DFT results

[scalar-relativistic MP2] isolated He⁰–S⁰ atom pair, lowest electronic state obtained, classical binary collision, repulsive part of the potential only, energy in the centre-of-mass frame (remark: not checked against measurements): momentum-transfer cross section at 100 eV = 1.08 Å², momentum-transfer cross section at 300 eV = 0.519 Å², momentum-transfer cross section at 1000 eV = 0.166 Å², momentum-transfer cross section at 3000 eV = 0.0478 Å²
[scalar-relativistic MP2] isolated B⁰–S⁰ atom pair, lowest electronic state obtained, classical binary collision, repulsive part of the potential only, energy in the centre-of-mass frame (remark: not checked against measurements): momentum-transfer cross section at 100 eV = 1.87 Å², momentum-transfer cross section at 300 eV = 0.906 Å², momentum-transfer cross section at 1000 eV = 0.364 Å², momentum-transfer cross section at 3000 eV = 0.130 Å²
[scalar-relativistic Hartree-Fock] isolated N⁰–Ar⁰ atom pair, lowest electronic state obtained, classical binary collision, repulsive part of the potential only, energy in the centre-of-mass frame (remark: not checked against measurements): momentum-transfer cross section at 100 eV = 2.09 Å², momentum-transfer cross section at 300 eV = 1.18 Å², momentum-transfer cross section at 1000 eV = 0.486 Å², momentum-transfer cross section at 3000 eV = 0.190 Å²
[scalar-relativistic LDA] isolated N⁰–Br⁰ atom pair, lowest electronic state obtained, classical binary collision, repulsive part of the potential only, energy in the centre-of-mass frame (remark: not checked against measurements): momentum-transfer cross section at 100 eV = 2.49 Å², momentum-transfer cross section at 300 eV = 1.45 Å², momentum-transfer cross section at 1000 eV = 0.666 Å², momentum-transfer cross section at 3000 eV = 0.291 Å²
[scalar-relativistic CCSD(T)] isolated Zn⁰–Tc⁰ atom pair, lowest electronic state obtained, classical binary collision, repulsive part of the potential only, energy in the centre-of-mass frame (remark: not checked against measurements): momentum-transfer cross section at 100 eV = 4.14 Å², momentum-transfer cross section at 300 eV = 2.56 Å², momentum-transfer cross section at 1000 eV = 1.41 Å², momentum-transfer cross section at 3000 eV = 0.771 Å²
[scalar-relativistic Hartree-Fock] an isolated pair of neutral Ar and Zn atoms, lowest electronic state found, classical scattering by the repulsive part of the potential, by centre-of-mass energy (remark: not checked against measurements): momentum-transfer cross section at 100 eV = 3.42 Å², momentum-transfer cross section at 300 eV = 1.94 Å², momentum-transfer cross section at 1000 eV = 1.01 Å², momentum-transfer cross section at 3000 eV = 0.488 Å²
[scalar-relativistic ωB97M-V] an isolated pair of neutral H and Au atoms, lowest electronic state found, classical scattering by the repulsive part of the potential, by centre-of-mass energy (remark: not checked against measurements): momentum-transfer cross section at 100 eV = 1.17 Å², momentum-transfer cross section at 300 eV = 0.597 Å², momentum-transfer cross section at 1000 eV = 0.235 Å², momentum-transfer cross section at 3000 eV = 0.0868 Å²
[scalar-relativistic Hartree-Fock] an isolated pair of neutral Cl and Pt atoms, lowest electronic state found, classical scattering by the repulsive part of the potential, by centre-of-mass energy (remark: not checked against measurements): momentum-transfer cross section at 100 eV = 4.13 Å², momentum-transfer cross section at 300 eV = 2.62 Å², momentum-transfer cross section at 1000 eV = 1.44 Å², momentum-transfer cross section at 3000 eV = 0.737 Å²
[scalar-relativistic CCSD(T)] an isolated pair of neutral P and Os atoms, lowest electronic state found, classical scattering by the repulsive part of the potential, by centre-of-mass energy (remark: not checked against measurements): momentum-transfer cross section at 100 eV = 3.93 Å², momentum-transfer cross section at 300 eV = 2.49 Å²
[scalar-relativistic CCSD(T)] isolated Al⁰–Ar⁰ atom pair, lowest electronic state obtained, classical binary collision, repulsive part of the potential only, energy in the centre-of-mass frame (remark: not checked against measurements; less sure, as one determinant describes the pair poorly): momentum-transfer cross section at 3000 eV = 0.305 Å²
[scalar-relativistic Hartree-Fock] isolated Al⁰–Al⁰ atom pair, lowest electronic state obtained, classical binary collision, repulsive part of the potential only, energy in the centre-of-mass frame (remark: not checked against measurements): momentum-transfer cross section at 100 eV = 2.61 Å², momentum-transfer cross section at 300 eV = 1.39 Å², momentum-transfer cross section at 1000 eV = 0.611 Å², momentum-transfer cross section at 3000 eV = 0.239 Å²
[scalar-relativistic LDA] isolated Ti⁰–Mn⁰ atom pair, lowest electronic state obtained, classical binary collision, repulsive part of the potential only, energy in the centre-of-mass frame (remark: not checked against measurements): momentum-transfer cross section at 100 eV = 2.73 Å², momentum-transfer cross section at 300 eV = 1.75 Å², momentum-transfer cross section at 1000 eV = 0.980 Å², momentum-transfer cross section at 3000 eV = 0.486 Å²
[scalar-relativistic ωB97M-V] an isolated pair of neutral Zn and Sr atoms, lowest electronic state found, classical scattering by the repulsive part of the potential, by centre-of-mass energy (remark: not checked against measurements): momentum-transfer cross section at 100 eV = 4.11 Å², momentum-transfer cross section at 300 eV = 2.49 Å², momentum-transfer cross section at 1000 eV = 1.39 Å², momentum-transfer cross section at 3000 eV = 0.730 Å²
[scalar-relativistic Hartree-Fock] an isolated pair of neutral B and K atoms, lowest electronic state found, classical scattering by the repulsive part of the potential, by centre-of-mass energy (remark: not checked against measurements): momentum-transfer cross section at 100 eV = 2.10 Å², momentum-transfer cross section at 300 eV = 1.06 Å², momentum-transfer cross section at 1000 eV = 0.406 Å², momentum-transfer cross section at 3000 eV = 0.151 Å²
[scalar-relativistic PBE0] an isolated pair of neutral Fe and Ni atoms, lowest electronic state found, classical scattering by the repulsive part of the potential, by centre-of-mass energy (remark: not checked against measurements): momentum-transfer cross section at 100 eV = 3.09 Å², momentum-transfer cross section at 300 eV = 1.92 Å², momentum-transfer cross section at 1000 eV = 1.04 Å², momentum-transfer cross section at 3000 eV = 0.558 Å²
[scalar-relativistic MP2] isolated S⁰–Rb⁰ atom pair, lowest electronic state obtained, classical binary collision, repulsive part of the potential only, energy in the centre-of-mass frame (remark: not checked against measurements): momentum-transfer cross section at 100 eV = 4.08 Å², momentum-transfer cross section at 300 eV = 2.39 Å², momentum-transfer cross section at 1000 eV = 1.13 Å², momentum-transfer cross section at 3000 eV = 0.535 Å²
[scalar-relativistic PBE0] isolated P⁰–Mo⁰ atom pair, lowest electronic state obtained, classical binary collision, repulsive part of the potential only, energy in the centre-of-mass frame (remark: not checked against measurements): momentum-transfer cross section at 100 eV = 3.80 Å², momentum-transfer cross section at 300 eV = 2.31 Å², momentum-transfer cross section at 1000 eV = 1.14 Å², momentum-transfer cross section at 3000 eV = 0.548 Å²
[scalar-relativistic PBE0] an isolated pair of neutral S and Rh atoms, lowest electronic state found, classical scattering by the repulsive part of the potential, by centre-of-mass energy (remark: not checked against measurements): momentum-transfer cross section at 100 eV = 3.61 Å², momentum-transfer cross section at 300 eV = 2.31 Å², momentum-transfer cross section at 1000 eV = 1.21 Å², momentum-transfer cross section at 3000 eV = 0.588 Å²
[scalar-relativistic Hartree-Fock] isolated B⁰–Pb⁰ atom pair, lowest electronic state obtained, classical binary collision, repulsive part of the potential only, energy in the centre-of-mass frame (remark: not checked against measurements): momentum-transfer cross section at 100 eV = 2.94 Å², momentum-transfer cross section at 300 eV = 1.67 Å², momentum-transfer cross section at 1000 eV = 0.803 Å², momentum-transfer cross section at 3000 eV = 0.360 Å²
[scalar-relativistic Hartree-Fock] isolated Mn⁰–Te⁰ atom pair, lowest electronic state obtained, classical binary collision, repulsive part of the potential only, energy in the centre-of-mass frame (remark: not checked against measurements): momentum-transfer cross section at 100 eV = 4.75 Å², momentum-transfer cross section at 300 eV = 2.90 Å², momentum-transfer cross section at 1000 eV = 1.50 Å², momentum-transfer cross section at 3000 eV = 0.785 Å²
[scalar-relativistic ωB97M-V] isolated Ni⁰–Ge⁰ atom pair, lowest electronic state obtained, classical binary collision, repulsive part of the potential only, energy in the centre-of-mass frame (remark: not checked against measurements): momentum-transfer cross section at 100 eV = 3.56 Å², momentum-transfer cross section at 300 eV = 2.27 Å², momentum-transfer cross section at 1000 eV = 1.22 Å², momentum-transfer cross section at 3000 eV = 0.616 Å²
[scalar-relativistic ωB97M-V] isolated Cs⁰–Os⁰ atom pair, lowest electronic state obtained, classical binary collision, repulsive part of the potential only, energy in the centre-of-mass frame (remark: not checked against measurements): momentum-transfer cross section at 100 eV = 5.76 Å², momentum-transfer cross section at 300 eV = 3.82 Å², momentum-transfer cross section at 1000 eV = 2.22 Å², momentum-transfer cross section at 3000 eV = 1.25 Å²
[scalar-relativistic MP2] isolated V⁰–Pt⁰ atom pair, lowest electronic state obtained, classical binary collision, repulsive part of the potential only, energy in the centre-of-mass frame (remark: not checked against measurements; less sure, as one determinant describes the pair poorly; far from CCSD(T), as second order isn't enough): momentum-transfer cross section at 100 eV = 4.06 Å², momentum-transfer cross section at 300 eV = 2.69 Å², momentum-transfer cross section at 1000 eV = 1.55 Å², momentum-transfer cross section at 3000 eV = 0.847 Å²
[scalar-relativistic Hartree-Fock] isolated B⁰–Si⁰ atom pair, lowest electronic state obtained, classical binary collision, repulsive part of the potential only, energy in the centre-of-mass frame (remark: not checked against measurements): momentum-transfer cross section at 100 eV = 1.76 Å², momentum-transfer cross section at 300 eV = 0.842 Å², momentum-transfer cross section at 1000 eV = 0.337 Å², momentum-transfer cross section at 3000 eV = 0.114 Å²